Simulation summary

VPt4S3Se7 (Cm) by r2SCAN+D3(BJ) → lattice constant a 21.73 Å, lattice constant b 3.639 Å, lattice constant c 8.176 Å, density 8.174 g/cm³, mean distance to the nearest neighbour 2.454 Å, β of the conventional cell 111.5 °
HfNbO4 (P-421m) by r²SCAN → lattice constant a 4.810 Å, lattice constant c 6.304 Å
CaCu2O3 (Pmmn), hydrogen on the oxygen site (H_{O}) (4-fold site), 4.17% H-doped by r²SCAN → lattice constant a 4.123 Å, lattice constant b 10.01 Å, lattice constant c 3.523 Å, mean distance from the doped site to its 2 nearest neighbours 1.625 Å, change in volume per atom -0.638 %
Cd3HgSe2Te2 (Amm2), indium on the cadmium site (In_{Cd}) (site 1 of 2), 16.7% In-doped by r²SCAN → lattice constant a 4.544 Å, lattice constant b 9.036 Å, lattice constant c 12.75 Å, mean distance from the doped site to its 4 nearest neighbours 2.785 Å, change in volume per atom 2.034 %
CaLa2Ni2 (Cmmm) by r²SCAN → lattice constant a 4.192 Å, lattice constant b 16.57 Å, lattice constant c 3.842 Å, density 5.416 g/cm³, mean distance to the nearest neighbour 2.900 Å, shortest distance between two atoms 2.683 Å
Ca5PdAu4, slab cut parallel to the (110) plane, ≈8-Å-thick layer by PBEsol → lattice constant a 5.013 Å, lattice constant b 17.76 Å, mean distance to the nearest neighbour 2.986 Å, height between the outermost atoms 5.045 Å
InGa5N5Sb (P3m1), phosphorus on the nitrogen site (P_{N}) (site 3 of 5), 1 in every 15 substituted by r²SCAN → lattice constant a 3.307 Å, lattice constant c 18.78 Å, mean distance from the doped site to its 4 nearest neighbours 2.412 Å, change in volume per atom -0.498 %
Ba2LaZrO6 (C2/m) by r²SCAN → lattice constant a 10.68 Å, lattice constant b 6.166 Å, lattice constant c 6.242 Å
Pt2CuAl (P4/mmm), lithium on the aluminum site (Li_{Al}), 25% Li-doped by r²SCAN → lattice constant a 3.963 Å, lattice constant c 3.475 Å, mean distance from the doped site to its 12 nearest neighbours 2.694 Å, change in volume per atom -0.736 %
delta-molybdenum mononitride (P63mc), rhenium on the molybdenum site (Re_{Mo}) (site 1 of 2), 1 in every 16 substituted by r²SCAN → lattice constant a 5.731 Å, lattice constant c 5.642 Å, mean distance from the doped site to its 6 nearest neighbours 2.164 Å, change in volume per atom -0.137 %
La5P4As (Immm) by r²SCAN → lattice constant a 4.312 Å, lattice constant b 6.098 Å, lattice constant c 21.56 Å, density 5.235 g/cm³, mean distance to the nearest neighbour 3.036 Å, shortest distance between two atoms 3.027 Å
MnFeIr2Co2Ga2 (P-4m2), Cu substituting for Mn, 1 in 4 by r²SCAN → lattice constant a 4.173 Å, lattice constant c 5.898 Å, mean distance from the doped site to its 8 nearest neighbours 2.536 Å, change in volume per atom 0.094 %
GaBiTe2 (R-3m), sulfur on the tellurium site (S_{Te}), 1 in every 14 substituted by r²SCAN → lattice constant a 4.428 Å, mean distance from the doped site to its 6 nearest neighbours 2.919 Å
CrCoGe (Cmcm) by r²SCAN → lattice constant a 4.051 Å, lattice constant b 7.019 Å, lattice constant c 5.312 Å, density 8.072 g/cm³, mean distance to the nearest neighbour 2.445 Å, mean distance from Cr to its 14 nearest neighbours 2.685 Å
Ca2Zn3Ga4Si (P-4m2) by r²SCAN → lattice constant a 4.110 Å, lattice constant c 11.00 Å
CoNiCu4 (P3m1) by PBEsol → lattice constant a 2.489 Å, lattice constant c 12.28 Å, density 9.369 g/cm³, mean distance to the nearest neighbour 2.466 Å, shortest distance between two atoms 2.419 Å